DFT results

compound, symmetry, system, functional, remark, result
β-Si3N4(0001) with 6.0 NH2 and 6.0 NH per nm², -, "band of the symmetric C-H stretch of CH2 bonded to C and N (mixed with the symmetric C-H stretch of CH3 bonded to N; one mode per cell) at the reacting site before the step N-Hf(NH2)(NEtMe)2* + NH3 → N-Hf(NH2)2(NEtMe)* + HNEtMe (earlier: Hf(NEtMe)4 binds at N-H and loses NEtMe as HNEtMe, then NH3 replaces the grafted group's NEtMe with NH2, releasing HNEtMe), 1.5 nm² cell", r²SCAN+rVV10, not checked against measurements, per-cell infrared absorption intensity for light polarized normal to the surface 6.4 km/mol
the aqueous cleavage of the Si-N bond of Si(NHSiH3)2F-NHSiH3 (a cluster model of silicon nitride) by HCl, -, "3 further explicit waters, etchant at 1 mol/L, its parts already together, associative path", ωB97M-V/C-PCM//B3LYP-D4, this method missed its lab check; the change with temperature is unreliable; ωB97M-V's Si-N barriers are far below those from measured etch rates, log10 of the Eyring rate constant per bond (s⁻¹) at 80 °C and 1 M preassociated etchant 4.6
wurtzite AlN, P63mc, "W on Al's site, net spin 4 μB at charge -1 and 5 μB at charge -2", r2SCAN, this method missed its lab check, (-2/-1) defect level above the top of the valence band 4.64 eV; (-2/-1) defect level below the bottom of the conduction band 0.27 eV
TiSi2, Fddd, "added Cl atom, having taken the site of one Si, which it pushed off, with a the shortest axis and c the longest", PBEsol + defect scattering theory, "not checked against measurements; less reliable, as a host atom has left its site", Tr(Δρ0)/(3c) (c → 0) 19.7 μΩ cm per at.%
"initially bare anatase TiO2(001), after replacing 3.1 O per nm² by 2 Cl each", -, "reaction O(surface) + 2 HCl(g) → 2 Cl(surface) + H2O(g), 1.28 nm² cell", rev-vdW-DF2//r²SCAN+rVV10, "not checked against measurements; a rebuilt layer, which a real surface needn't reach; the starting surface has a lower form", "avg. reaction energy, initial coverage 1.6 nm⁻², final coverage as stated -0.83 eV"
amorphous InGaZnO4 with a low mass density of 5.24 g cm⁻³, -, "In atom (neighbours O at 2.07, 2.08, 2.09, 2.24 and 2.25 Å; nearest metal Zn at 3.13 Å; 4.28 Å from the defect) at an O vacancy holding one H (charge 0; as H on metal; the missing O was bonded to 2 In and 2 Zn; nearest metals In at 2.0 Å, Zn at 2.2 Å, Zn at 2.2 Å, In at 2.2 Å and Ga at 2.7 Å)", HSE06 on r²SCAN geometries, a learned potential made the glass; it may ionize in a larger cell; this form is never the stable one in HSE06, s-projected atomic spin population (PAW sphere) 0.005 electrons; np↑ − np↓ within the atomic PAW sphere 0.004 electrons; net spin of d character in the atom's projector augmented-wave sphere 0.001 electrons
ligand redistribution WH2F4(g) + BH3(g) → WH3F3(g) + BH2F(g), -, -, ωB97X-D3(BJ), -, "r(W–F) of the reacting bond in the first reactant 1.86 Å; Mayer bond order of the reacting W-F bond in the first reactant 1.04; q(W) (Hirshfeld, reactant 1) 0.83 e; length of the reacting B–H bond in the second reactant 1.20 Å; Mayer bond order (MBO) of the reactive B–H bond in the second reactant 0.98; Hirshfeld atomic charge q(B) in the second reactant 0.18 e"
(001)Si/HfO2 structure, -, added N atom (bonded to 3 Si at 1.83 to 1.84 Å; 1.2 Å into the Si from the interface) at a Si dangling bond (backed by three Si) with N in place of the Si (charge 0; 1.2 Å into the Si from the interface) in a stack, HSE06, one small model of the interface, "nitrogen partial atomic charge (IAO scheme, ground state) -0.99 e"